{"compound": "WTi2S2Se4", "space_group": "Cm", "method": "HSE06+D3(BJ)", "calculated band-gap energy [eV]": 0.00}